PBEsol+DMFT gives TiAl8 [I4/mmm] a theoretical band gap of 0.0 eV.
r2SCAN+SOC gives the Ir6Zn5Ge(010) surface [Cmmm] (19.1 Å film) a theoretical band gap of 0.0 eV.
Measurements on bulk AgSbS2 (phase not stated) find a band gap of 1.73 eV. DFT-HSE06 gives the silver antimony disulfide(010) surface [P2/c] (11.4 Å film) a theoretical band gap of 1.5 eV.
DFT (LDA) gives Ta2W3Mo2 [R-3m] a theoretical band gap of 0.0 eV.
HSEsol gives manganese ditelluride [P-3m1] a theoretical band gap of 0.0 eV.
DFT-r2SCAN gives a slab model of the (10-10) surface of La3RhNi2Sn3 (about 13 Å thick (on the ordered crystal's own axes)) a theoretical band gap of 0.0 eV.
HISS gives WMn2Si [Fm-3m] a theoretical band gap of 0.0 eV.
EV93 predicts that Ni9Ga3BC2 [P-3m1] has a theoretical band gap of 0.0 eV.
HSEsol predicts that the Fr5Br4I(100) surface [Immm] (7.9 Å film) has a theoretical band gap of 4.1 eV.
DFT-PBEsol gives Mo2AlC [R3m] a theoretical band gap of 0.0 eV.
DFT-HSE06 predicts that the Sr2CN2F2(11-20) surface [P-3m1] (6.0 Å film) has a theoretical band gap of 3.5 eV.
r2SCAN+rVV10+SOC gives MnPtSe4 [P2/m] a theoretical band gap of 0.0 eV.
DFT-HSE06 predicts that the ScHfIrCu(110) surface [F-43m] (11.4 Å film) has a theoretical band gap of 0.0 eV.
r2SCAN+SOC gives the LaRhPdGa2(100) surface [P4/nmm] (8.7 Å film) a theoretical band gap of 0.0 eV.
PBEsol+DMFT gives the MnFe3Ni(11-20) surface [R3m] (4.8 Å film) a theoretical band gap of 0.0 eV.
r2SCAN+D3(BJ) gives Zn2In4SeS7 [Pm] a theoretical band gap of 0.7 eV.
DFT-r2SCAN gives MgHgBeS3 [P3m1] a theoretical band gap of 1.7 eV.
DFT-PBEsol gives the In2GaTe3(100) surface [I4/mmm] (6.4 Å film) a theoretical band gap of 0.0 eV.
DFT-PBEsol gives the (10-10) surface of YPt2Sn [P63/mmc] (3.9 Å film) a theoretical band gap of 0.0 eV.
HSE12s gives the Co2AgCu2Al5(010) surface [Cm] (4.0 Å film) a theoretical band gap of 0.0 eV.
HISS predicts that the (100) surface of AlBP2 [Pmn21] (8.6 Å film) has a theoretical band gap of 2.5 eV.
DFT-HSE06 gives the (10-10) surface of GdPdAl [P-62m] (6.2 Å film) a theoretical band gap of 0.0 eV.
r2SCAN+rVV10 predicts that TaSn3S6Se2 [Pm] has a theoretical band gap of 0.0 eV.
DFT-HSE06 gives the ZrCu2Sn(10-10) surface [P63/mmc] (11.1 Å film) a theoretical band gap of 0.0 eV.